Computed values

PBE predicts that Hf3Co2Si3 (space group Cmcm) (-1% isotropic strain within the (001) plane) has a longest distance from Si to its first shell of neighbours of 2.945 Å and a strain normal to the (001) plane of 0.622 %.